DFT results

At the LDA level, a (001) film of WCr (about 12 Å thick, with Mo for the outermost W) shows a density of states within about 0.2 eV of the Fermi level of 0.948 states/eV per atom.
According to HSE06, a neutral Fe_Nb center in Nb₂Fe [I4/mmm, tetragonal] (27-site supercell) has a density of states within about 0.4 eV of the Fermi level of 0.506 states/eV per atom, a spin polarisation near the Fermi level of 4.84 %, a net spin moment of the cell of 11.46 μB and a largest spin moment on one atom of 3.199 μB.
According to SevenNet-l3i5 (machine-learned potential), a Si_In center in Ag₅ZnIn [P4/mmm, tetragonal] (1 out of 4) has a substitution energy of 0.92 eV.
According to PBEsol, the (10-11) surface of Ta3Nb4Co6 [R-3m] (8.4 Å film) has a mean distance to the nearest neighbour of 2.486 Å, a distance between the film's outermost nuclei of 7.535 Å and a shortest distance between two atoms of 2.358 Å.
At the PBEsol level, a neutral Sr vacancy (site 1 of 3) in Sr3Gd4O9 [R3] (32-atom cell) shows a calculated widest gap near the Fermi level of 2.467 eV and a calculated gap between filled and empty levels of 0.000 eV.
According to LDA, NpFe2Si2 [I4/mmm] has a formation energy of -0.40 eV/atom.
According to r2SCAN, CoTeO₃ [Pnma, orthorhombic] (remark: not the ground state) has a bulk modulus of 100 GPa.
According to TASK, In₅GaP₆ [Cm, monoclinic] has a calculated widest gap near the Fermi level of 1.740 eV and a calculated gap between filled and empty levels of 1.740 eV.
According to HSE06, the (110) surface of Fr₂NiCl₆ [Fm3̄m, cubic] (7.3-Å-thick slab) has a calculated band gap of 2.23 eV.
At the AM05 level, Y₂Te₃ [Fddd, orthorhombic] (remark: doubtful: it includes the strain energy of another functional's geometry) shows a formation energy of -1.45 eV/atom.
According to PBEsol, the (110) surface of MgAu₇Al₂ [I4/mmm, tetragonal] (6.4-Å-thick slab) has a work function of 4.74 eV.
At the PBEsol level, the (112̄0) surface of CsO₃Cl [R3m, rhombohedral] (12.7-Å-thick slab) shows an ionization potential of 6.42 eV.
According to optB86b-vdW, a (0001) slab of Ti₃W₄ (parent-cubic {111} orientation, thickness of about 13 Å, with replacement of the outermost tungsten by rhenium) has a density of states within about 0.2 eV of the Fermi level of 1.101 states/eV per atom.
At the r2SCAN level, a C_B center in ordered Sr₀.₅Ca₀.₅Pt₄B [P6/mmm, hexagonal] (25% C-doped) shows a lattice constant a of 5.505 Å, a lattice constant c of 7.502 Å, a mean distance from the doped site to its 6 nearest neighbours of 2.150 Å and a change in volume per atom of -0.266 %.
According to r2SCAN+rVV10, the (110) surface of V3Ru2 [P4/mmm] (6.3 Å film) has a surface energy of 3.11 J/m2.
At the PET-OMat-S (machine-learned potential) level, K₂VBr₆ [Fm3̄m, cubic] (remark: without LO-TO splitting) shows a highest zone-center phonon of 230 cm-1.
According to PBEsol, a neutral Sn_Ge center (next to 1 Si and 3 Sn) in SnSi₂Ge₃ [P2₁, monoclinic] (24-site supercell) has a density of states within about 0.4 eV of the Fermi level of 0.142 states/eV per atom.
At the HSE06 level, Fe substituting for Cu in 3R beta-CuCNS [R3m] (1 in 8) shows a substitution energy of 0.29 eV.
At the TM level, the (100) surface of Mg₃Ge₂ [P4₃2₁2, tetragonal] (8.0-Å-thick slab) shows a density of states within about 0.2 eV of the Fermi level of 0.209 states/eV per atom.
At the vdW-DF2 level, the (101̄0) surface of MoCo₅ [P6̄2m, hexagonal] (3.8-Å-thick slab) (remark: doubtful: it includes the strain energy of another functional's geometry) shows a surface energy of 2.14 J/m2.
At the PBEsol level, Ti2NbAl5 [I4/mmm] shows a bulk modulus of 126 GPa.
At the HSE06 level, a neutral Si_In center in Nb₄InSiC₂ [P6̄m2, hexagonal] (32-atom supercell, referenced to the pure elements) (remark: doubtful: it includes the strain energy of another functional's geometry) shows a formation energy of 0.45 eV.
According to PBEsol, Zr substituting for Sc in Sc2RuBi [P4/mmm] (1 in 16) has a substitution energy of 0.37 eV.
According to HSE06, Zr6ON3 [R3] has a density of states within about 0.4 eV of the Fermi level of 0.297 states/eV per atom.
According to r2SCAN+SOC, the (311) surface of L12 TiPt3 [Pm-3m] (3.5 Å film) (remark: doubtful: it includes the strain energy of another functional's geometry) has a surface energy of 2.32 J/m2.
At the DD-PBE0 level, BaTi₅O₁₁ [P2₁/c, monoclinic] shows a calculated widest gap near the Fermi level of 4.235 eV and a calculated gap between filled and empty levels of 4.235 eV.
According to PBEsol, LaNi4Si2 [I4/mcm] has a bulk modulus of 164 GPa.
According to PBEsol, Fe substituting for Co (site 1 of 2) in Co3C2Se2O10 [C2/m] (1 in 6) has a calculated gap between filled and empty levels of 0.000 eV.
At the r2SCAN level, a Mn_Mo center in Chevrel-phase Mo₃S₄ (1 out of 12) shows a lattice constant a of 9.290 Å, a lattice constant c of 10.83 Å, a mean distance from the doped site to its 10 nearest neighbours of 2.559 Å and a change in volume per atom of -0.401 %.
According to PBEsol, Cu₄Al [C2/m, monoclinic] has a volume of 12.1 Å³/atom.
At the HSE06 level, the (112̄0) surface of Zr₂BTe [P6₃/mmc, hexagonal] (5.4-Å-thick slab) shows a calculated band gap of 0.00 eV.
According to optPBE-vdW, the (101̄0) surface of Sc₂Rh₄ZnSn [R3̄m, rhombohedral] (5.1-Å-thick slab) has a work function of 4.09 eV.